GaAcBaO$_4$ (I4mm, no. 107) | DFT (PBEsol) (remark: doubtful) | birefringence (extraordinary less ordinary index) 0.035
AgMgRbTe$_2$ (I$\bar{4}$m2, no. 119), +0.5% uniaxial strain along [001] | DFT (PBEsol) (remark: doubtful: two programs disagree under PBEsol) | birefringence (extraordinary less ordinary index) -0.131
spinel zinc indate (Fd$\bar{3}$m, no. 227) | DFT (PBEsol) | birefringence (extraordinary less ordinary index) 0.000
TaNO (I41md), +0.75% biaxial strain in the (001) plane | r2SCAN meta-GGA (remark: doubtful: two programs disagree under PBEsol) | birefringence (extraordinary less ordinary index) -0.065
ScAl2N3 (I-4m2) | DFT (PBEsol) | birefringence (extraordinary less ordinary index) 0.034
Cu$_6$AsN (Fm$\bar{3}$m, no. 225) | SOGGA11 | birefringence (extraordinary less ordinary index) 0.000
InKO$_2$ (P6$_3$/mmc, no. 194) | DFT (PBEsol) | birefringence (extraordinary less ordinary index) -0.177
Ca3Ga2O6 (I4/mmm), at 9 GPa | r2SCAN meta-GGA (remark: doubtful: two programs disagree under PBEsol) | birefringence (extraordinary less ordinary index) -0.030
TaAlSrBaO$_6$ (F$\bar{4}$3m, no. 216) | DFT (PBEsol) | birefringence (extraordinary less ordinary index) 0.000
Al2B4N5P (R3) | DFT (PBEsol) (remark: doubtful: two programs disagree under PBEsol) | birefringence (extraordinary less ordinary index) 0.064
ordered Mg$_{0.5}$Zn$_{0.5}$O (R3m, no. 160), at 4 GPa | DFT (PBEsol) (remark: doubtful: two programs disagree under PBEsol) | birefringence (extraordinary less ordinary index) -0.042
HgBaO$_2$ (P6$_3$/mmc, no. 194) | DFT (PBEsol) (remark: doubtful: two programs disagree under PBEsol) | birefringence (extraordinary less ordinary index) 0.284
Zn$_2$Ca$_2$OSe$_2$F$_2$ (I4/mmm, no. 139) | DFT (PBEsol) (remark: doubtful: two programs disagree under PBEsol) | birefringence (extraordinary less ordinary index) -0.244
Zn$_4$Mg$_3$S$_7$ (R3m, no. 160) | DFT (PBEsol) | birefringence (extraordinary less ordinary index) -0.048
tin(IV) sulfide (SnS$_2$) (Fd$\bar{3}$m, no. 227) | DFT (PBEsol) | birefringence (extraordinary less ordinary index) 0.000 [measured: SnS2 (CdI2 type, P-3m1): size of the birefringence 0.69 (single crystal, at 690 nm)]
Mg$_5$SrP$_4$ (P$\bar{3}$m1, no. 164) | DFT (PBEsol) (remark: doubtful: two programs disagree under PBEsol) | birefringence (extraordinary less ordinary index) 0.096